Simulation summary

DFT (r2SCAN) gives NbPd6Cu [P4/mmm] (remark: metallic, and in good metals electrons carry most of the heat) a bulk over shear modulus of 2.79, a longitudinal sound speed of 5.00 km/s, a transverse sound speed of 2.46 km/s, a mean sound speed of 2.77 km/s, a Debye temperature of 336 K and a minimum lattice thermal conductivity of 0.92 W/(m K).